Simulation summary

## MgO, Hf_Mg, charge +1, spin 1/2, about D4h symmetry, nucleus: Mg with 6 O at 2.08 to 2.14 Å, 3.02 Å from the atom with the most spin, mean of 4 alike
hybrid DFT (HSE06) results
C_Q(²⁵Mg): 1.13 MHz
η: 0.69
site spin magnetisation (Voronoi-cell integration): 0.011 electrons
d-orbital spin population in the atom's PAW sphere: 0.002 electrons